* Sr2Si5N8 (Pmn21, #31): OFR2 heat of formation -1.26 eV atom⁻¹